DFT results

cubic Pt24Mn7Ce in Pm-3m by r2SCAN meta-GGA → density 17.62 g/cm³, energy above competing phases 23 meV/atom, cohesive energy 5.65 eV/atom, states at Fermi level 0.77 per eV per atom
tetragonal InNaSe2 in I-42d by r2SCAN meta-GGA → density 4.05 g/cm³, energy above competing phases 9 meV/atom, cohesive energy 3.14 eV/atom
monoclinic CrBi2GeO8 in P2_1/m by r2SCAN meta-GGA → density 6.18 g/cm³, cohesive energy 4.52 eV/atom
ScIn(BO3)2 in R-3 by r2SCAN meta-GGA → density 4.50 g/cm³, energy above competing phases -3 meV/atom, cohesive energy 6.34 eV/atom
orthorhombic Hf2GaKO6 in Cmcm by r2SCAN+rVV10 → density 6.37 g/cm³, energy above competing phases 107 meV/atom, cohesive energy 6.49 eV/atom
orthorhombic Sn2Ca2SrO7 in Cmc2_1 by r2SCAN+rVV10 → density 5.37 g/cm³, energy above competing phases 33 meV/atom, cohesive energy 5.44 eV/atom
orthorhombic Cu3Se2S in Cmcm by r2SCAN meta-GGA → density 5.69 g/cm³, energy above competing phases -6 meV/atom, cohesive energy 3.52 eV/atom, states at Fermi level 0.32 per eV per atom
tetragonal SnMo2TaN in P4/nmm by r2SCAN meta-GGA → density 10.80 g/cm³, energy above competing phases 146 meV/atom, cohesive energy 5.85 eV/atom, states at Fermi level 0.46 per eV per atom
orthorhombic Sc4SbSe2 in Cmcm by r2SCAN meta-GGA → density 4.90 g/cm³, energy above competing phases 65 meV/atom, cohesive energy 4.76 eV/atom, states at Fermi level 0.61 per eV per atom
W12Te2Se11S11 in P31m by r2SCAN+D4 → density 8.44 g/cm³, energy above competing phases 21 meV/atom
rhombohedral Ga2SbSe2 in R-3m by r2SCAN+D4 → density 5.10 g/cm³, energy above competing phases 42 meV/atom
post-aragonite SrCO3 in Pmmn by r2SCAN+rVV10 → density 4.30 g/cm³, energy above competing phases 78 meV/atom, cohesive energy 6.05 eV/atom; vs experiment: SrCO3 (strontianite, Pnma): density 3.7 g/cm³
tetragonal Ni6PbO7 in P4/nmm by r2SCAN+U → density 7.37 g/cm³, energy above competing phases 29 meV/atom
monoclinic ZrSc5C4 in C2/m by r2SCAN meta-GGA → density 3.85 g/cm³, energy above competing phases 20 meV/atom, cohesive energy 6.29 eV/atom, states at Fermi level 0.21 per eV per atom
CdNiF6 in R-3 by r2SCAN+rVV10 → density 4.99 g/cm³, energy above competing phases -101 meV/atom, cohesive energy 3.46 eV/atom
tetragonal GaCu2Pd5 in P4/mmm by r2SCAN meta-GGA → density 10.85 g/cm³, energy above competing phases 41 meV/atom, cohesive energy 4.18 eV/atom, states at Fermi level 0.39 per eV per atom
hexagonal Ta4ZnS8 in P6_3/mmc by r2SCAN meta-GGA → density 7.22 g/cm³, energy above competing phases 6 meV/atom, cohesive energy 5.57 eV/atom, states at Fermi level 0.26 per eV per atom
cubic Bi13O20 in I23 by r2SCAN meta-GGA → density 9.17 g/cm³, energy above competing phases 24 meV/atom, cohesive energy 3.87 eV/atom
triclinic Mo2CuO6 in P-1 by r2SCAN+U → density 4.64 g/cm³, states at Fermi level 0.127 per eV per atom
NiPt2 in P-3m1, no spin by r2SCAN+rVV10 → density 18.12 g/cm³, cohesive energy 5.74 eV/atom, states at Fermi level 1.682 per eV per atom
tetragonal VPb2O4 in P4_2/mbc by r2SCAN meta-GGA → density 7.94 g/cm³, energy above competing phases 85 meV/atom, cohesive energy 4.94 eV/atom
cubic La4AsP3 in Pm-3m by r2SCAN+rVV10 → density 5.34 g/cm³, energy above competing phases 5 meV/atom, cohesive energy 5.64 eV/atom
Ag3Br4 in R-3m by r2SCAN+rVV10 → density 6.10 g/cm³, energy above competing phases 36 meV/atom, cohesive energy 2.57 eV/atom, states at Fermi level 1.07 per eV per atom
antifluorite Li2O by r2SCAN meta-GGA → density 2.06 g/cm³, energy above competing phases -734 meV/atom, cohesive energy 3.97 eV/atom; vs experiment: density 2.01 g/cm³ (fluorite, X-ray), cohesive energy 4.01 eV per atom (heats of formation)